Computed values

compound	space group	system	method	remark	result
PdAu3Al	C2/m	(001) surface, 18.4 Å film	BEEF-vdW	-	near-Fermi-level density of states (DOS, window half-width ≈ 0.2 eV) 0.343 states/eV per atom
TaWN	P4/nmm	(100) slab, thickness t = 4.6 Å	hybrid DFT (HSE06)	-	theoretical bandgap 0.00 eV
TaCo2Al	Fm-3m	Ir_Co defect, 1 out of 16	DFT (r2SCAN)	-	substitution energy E_sub -0.66 eV
YHf5N6	C2/m	N_i^0 defect, 36-atom host supercell, chemical potentials taken from the elemental phases	hybrid DFT (HSE06)	doubtful: it includes the strain energy of another functional's geometry	E_form 2.43 eV
Cd5ZnS6	Pm	Al_Cd defect (site 1 of 5), 1 out of 20	DFT (r2SCAN)	-	lattice parameter a 7.091 Å; cell parameter along the b axis 4.090 Å; lattice constant c 10.04 Å; average of the 4 shortest interatomic distances from the doping site 2.307 Å; volume change per atom -0.194 %
La4ZnAl2	R-3m	-	DFT (PBEsol)	-	E_form -0.20 eV per atom
Ge2Si3C2	Cm	-	DFT (r2SCAN)	-	lattice parameter a 5.971 Å; cell parameter along the b axis 3.447 Å; lattice constant c 20.50 Å
Cu4Al2InGaO8	C2/m	-	r2SCAN+D3(BJ)	doubtful: it includes the strain energy of another functional's geometry	E_form -1.81 eV per atom
BaAuSn3	I4mm	(100) slab, thickness t = 10.0 Å	optB86b-vdW	doubtful: it includes the strain energy of another functional's geometry	surface energy per unit area 0.61 J/m²
Ca3RhCu	Pmmn	-	DFT (PBEsol)	-	modulus of rigidity (Hill average) 15.82 GPa; VRH Young's modulus 41.31 GPa; ν_VRH 0.306; longitudinal wave velocity of the polycrystalline aggregate 3.807 km/s; polycrystalline shear wave velocity 2.014 km/s; Debye temperature from elastic constants 231.0 K
CdHgZn2S4	I-4	neutral Hg vacancy, 32-atom cell, from the pure elements	DFT (LDA)	doubtful: it includes the strain energy of another functional's geometry	E_form 3.29 eV
BaPdNiGa	R3m	(11-20) slab, thickness t = 8.6 Å	DFT (PBEsol)	-	vacuum work function 3.14 eV
Ba2Ag5BiS6	C2/m	-	MS0	doubtful: it includes the strain energy of another functional's geometry	E_form -0.76 eV per atom
Cu3SbSe4	P-43m	P_Se defect, 1 out of 16	vdW-DF-cx	-	near-Fermi-level density of states (DOS, window half-width ≈ 0.4 eV) 0.453 states/eV per atom
Hf2ZrInC	P4/mmm	H_i^0 defect, 30-atom supercell	DFT (r2SCAN)	-	maximum host-atom displacement 0.331 Å
Nb3V2C2N3	P3m1	Zr_Nb defect (site 1 of 3), 1 out of 12	DFT (PBEsol)	-	substitution energy E_sub 0.53 eV